Compound  Functional  Remark  Reaction energy at infinite separation of the adsorbed species [eV]
reaction cyclo[C(CH3)(SiH2)CHCHCHCH]* → (MeCp)* + SiH2* on Sc/Si-terminated ScSi(010) (axes c < a < b)  optB88-vdW//rev-vdW-DF2  not checked against measurements; the program warned about an electronic state  -1.18